Simulation summary

CuAl2 (space group I4/mcm), randomly placed Ti atoms on Al sites, 2.9 per 100 lattice sites, or 4% of the Al sites | DFT (PBEsol) | density 4.57 g/cm³ | volume change from the perfect crystal with as many sites (uncertain by 0.5 points or more) -0.3 %
amorphous ZrSiO4 | r2SCAN+rVV10 (remark: a learned potential made the glass) | density 3.84 g/cm³
tetragonal (P42/nmc) Hf$_{0.5}$Zr$_{0.5}$O$_2$ co-doped with 6.25 at.% Sc and 6.25 at.% P (cation basis), unstressed, disorder represented by a single Hf$_{14}$Zr$_{14}$Sc$_2$P$_2$O$_{64}$ quasirandom cell | r2SCAN+rVV10 (remark: the tetragonal cell is distorted, and is tetragonal only on average) | density 7.716 g/cm³
solid Lu(hmds)(C5Me5)2, molecular crystal, P$\bar{3}$ symmetry, primitive-cell Z = 6, hypothetical structure with the La analogue as template | rev-vdW-DF2 | density 1.482 g/cm³ | lattice constant a 17.276 Å | lattice constant c 15.762 Å
amorphous Si2N2O | r2SCAN+rVV10 (remark: a learned potential made the glass) | density 2.84 g/cm³
solid-state Fe(C$_7$H$_4$F$_6$P)$_2$, molecular solid, space group: C2/c, formula units per primitive cell: 2 | rev-vdW-DF2 | density 2.029 g/cm³ | lattice constant along the unique axis 9.710 Å | lowest optical phonon wavenumber at Γ 25 cm-1
polar orthorhombic (Pca21) Hf0.5Zr0.5O2 with Sc on 3.12% of the cation sites and F on 1.56% of the anion sites, stress-free, one quasi-random Zr16Hf15ScO63F cell | r2SCAN+rVV10 | density 8.067 g/cm³ | effective polar phonon frequency 310 cm-1
Zr-substituted wurtzite ZnO (cation-site fraction 4.17%) with compensating cation vacancies (cation-site fraction 4.17%), unstressed, disorder represented by a single Zn$_{44}$Zr$_2$O$_{48}$ quasirandom cell | r2SCAN+rVV10 | density 5.644 g/cm³ | effective polar phonon frequency (perpendicular to c) 388 cm-1 | effective polar phonon frequency (along c) 344 cm-1
solid Ti2(C7H17N2O)4O2 (C7H17N2O has SMILES CN(C)CC([O-])CN(C)C), disordered molecular crystal modeled as ordered, space group C2/c, 2 formula units in the primitive cell | rev-vdW-DF2 | density 1.234 g/cm³ | lattice constant along the unique axis 15.894 Å
solid Ca(C5Me5)2(thf)2, molecular crystal, space group C2/c, 4 formula units per primitive cell, hypothetical packing copied from the Sr analogue | rev-vdW-DF2 | density 1.171 g/cm³ | lattice constant along the unique axis 20.254 Å
solid Cr(C11H11)2 (C11H11 has SMILES Cc1ccc(C)[c-]2cccc12), molecular crystal, space group Cc, 4 formula units per primitive cell | rev-vdW-DF2 | density 1.366 g/cm³ | lattice constant along the unique axis 18.150 Å
P42/nmc Hf$_{0.5}$Zr$_{0.5}$O$_2$ containing 12.5 cation% La, 6.25 cation% Ti and compensating vacancies on 3.12% of O sites, unstressed, disorder represented by a single Hf$_{13}$Zr$_{13}$La$_4$Ti$_2$O$_{62}$ quasirandom cell | r2SCAN+rVV10 (remark: the tetragonal cell is distorted, and is tetragonal only on average) | density 7.763 g/cm³ | effective polar phonon frequency 268 cm-1
solid In2(C10H22N2O2)(iPr)4 (C10H22N2O2 has SMILES CC(C)(C)N([O-])CCN([O-])C(C)(C)C), molecular crystal, space group P21/c, 4 formula units per primitive cell, hypothetical packing copied from the Ga analogue | rev-vdW-DF2 (remark: the real compound may be bridged, and far less volatile) | density 1.471 g/cm³ | lattice constant along the unique axis 9.476 Å
ruthenium (space group P6$_3$/mmc), Re randomly substituted for Ru, defect-to-lattice-site ratio 6.2:100 | DFT (PBEsol) | density 13.3 g/cm³ | volume change from the perfect crystal with as many sites (uncertain by 0.5 points or more) 0.5 %
solid Re(Et)O3, molecular crystal, space group P21/c, 4 formula units per primitive cell | rev-vdW-DF2 | density 3.561 g/cm³ | lattice constant along the unique axis 5.127 Å | lowest optical phonon wavenumber at Γ 20 cm-1
polar orthorhombic (Pca21) ZrO2 with V on 6.25% of the cation sites and N on 3.12% of the anion sites, stress-free, one quasi-random Zr30V2O62N2 cell | r2SCAN+rVV10 | density 5.920 g/cm³ | effective polar phonon frequency 298 cm-1
nickel monoaluminide (space group Pm$\bar{3}$m), Si randomly substituted for Al, Al-site fraction 24%, overall site fraction 11.8/100 | DFT (PBEsol) | density 6.20 g/cm³ | volume change from the perfect crystal with as many sites (uncertain by 0.5 points or more) -1.5 %
tetragonal (P42/nmc) HfO2 with Lu on 6.25% of the cation sites and compensating vacancies on 1.56% of the O sites, clamped to the polar phase's (001) plane at +2% biaxial strain, in its own lowest orientation, one quasi-random Hf30Lu2O63 cell | r2SCAN+rVV10 (remark: the tetragonal cell is distorted, and is tetragonal only on average) | density 10.060 g/cm³ | effective polar phonon frequency 254 cm-1
Al3Sc (space group Pm-3m), randomly placed Re atoms on Al sites, 12.0 per 100 lattice sites, or 16% of the Al sites | DFT (PBEsol) | density 5.06 g/cm³ | volume change from the perfect crystal with as many sites (uncertain by 0.5 points or more) -1.9 %
monoclinic (P21/c) HfO2 with Sr on 3.12% of the cation sites and Nb on 6.25% of the cation sites, stress-free, one quasi-random Hf29Nb2SrO64 cell | r2SCAN+rVV10 | density 9.773 g/cm³ | effective polar phonon frequency 337 cm-1
Zn/Hf co-substituted wurtzite GaN with cation-site fractions of 8.33% Zn and 8.33% Hf, (0001) thin film under +2% biaxial strain, one quasirandom Ga$_{40}$Zn$_4$Hf$_4$N$_{48}$ supercell | r2SCAN+rVV10 | density 6.413 g/cm³ | effective polar phonon frequency (perpendicular to c) 509 cm-1 | effective polar phonon frequency (along c) 444 cm-1
m-HfO$_2$ (space group P21/c) with substitutional La at 3.12% and Y at 3.12% of cation sites plus charge-compensating vacancies at 1.56% of O sites, unstressed, disorder represented by a single Hf$_{30}$LaYO$_{63}$ quasirandom cell | r2SCAN+rVV10 | density 9.855 g/cm³ | effective polar phonon frequency 335 cm-1
monoclinic (P21/c) Hf$_{0.5}$Zr$_{0.5}$O$_2$ where Al occupies 6.25% of the cation sites and F occupies 3.12% of the anion sites, unstressed, disorder represented by a single Hf$_{15}$Zr$_{15}$Al$_2$O$_{62}$F$_2$ quasirandom cell | r2SCAN+rVV10 | density 7.716 g/cm³ | effective polar phonon frequency 346 cm-1
solid Lu(C8H17N2)3 (C8H17N2 has SMILES CC[N-]C(C)=NC(C)(C)C), molecular crystal, P21/c symmetry, primitive-cell Z = 4, hypothetical structure with the Gd analogue as template | rev-vdW-DF2 | density 1.441 g/cm³ | lattice constant along the unique axis 19.236 Å
Ca-substituted m-phase ZrO$_2$ (P21/c) with a Ca cation fraction of 6.25% and a compensating O-vacancy fraction of 3.12%, in-plane lattice fixed to the polar phase's (001) plane at 0% biaxial strain, most stable orientation of this phase, one Zr$_{30}$Ca$_2$O$_{62}$ special quasirandom structure | r2SCAN+rVV10 | density 5.621 g/cm³ | effective polar phonon frequency 348 cm-1
solid Mn(C17H29)(C13H23) (C17H29 has SMILES CC(C)(C)c1cc(C(C)(C)C)[c-](C(C)(C)C)c1, C13H23 has SMILES C=C(C=C([CH2-])C(C)(C)C)C(C)(C)C), molecular solid, space group: P21/c, formula units per primitive cell: 4 | rev-vdW-DF2 | density 1.144 g/cm³ | lattice constant along the unique axis 9.649 Å
rhodium (space group Fm$\bar{3}$m), Mg randomly substituted for Rh, defect-to-lattice-site ratio 12.0:100 | DFT (PBEsol) | density 11.3 g/cm³ | volume change from the perfect crystal with as many sites (uncertain by 0.5 points or more) 2.0 %